Q: What does r²SCAN+D3(BJ) give for a 2D sheet of monoclinic GeP (1-layer)?
A: The cleavage energy is 0.34 J/m².